Al2YLaO6 (P4/mmm), 2 + 2 superlattice by GW (G₀W₀@HSE06) → median of the energy distribution of optical transitions 11.23 eV
ordered Sn0.5Si0.5O2 (Cmmm) by DFT-HSE06 → median of the energy distribution of optical transitions 13.35 eV
SnTiO4 (P2/c), 1 + 1 superlattice by DFT-PBEsol → median of the energy distribution of optical transitions 6.154 eV
Mg3ZnSe2S2 (Cmm2), 1 + 1 superlattice by DFT-HSE06 → median of the energy distribution of optical transitions 7.628 eV